crystal  space group  system  method  remark  result
indium gallium zinc oxide  P2/m  Zn_Ga-v_In, an ordered alloy  HSE06 hybrid DFT  Zn_Ga–v_In(-4) can rearrange into a lower defect; Zn_Ga–v_In(-4) may not be converged; Zn_Ga–v_In can rearrange into a lower defect  transition level above valence band (-3/-4) 1.95 eV; transition level below conduction band (-3/-4) 1.04 eV
2H-moly disulfide  -  W_Mo-v_Mo  r2SCAN meta-GGA  W_Mo–v_Mo(-3) may not be converged  transition level above valence band (-2/-3) 1.01 eV
Y3Cu3Sb4  I-43d  point defect Zr_Y  HSE06 hybrid DFT  -  transition level above valence band (+1/0) 0.63 eV; transition level below conduction band (+1/0) 0.00 eV
SrP2  P21/c  Ge on P's site, site 4e at 0.43 0.6 0.28  HSE06 hybrid DFT  -  transition level above valence band (+1/0) 0.18 eV; transition level below conduction band (+1/0) 1.27 eV; transition level above valence band (0/-1) 0.69 eV; transition level below conduction band (0/-1) 0.76 eV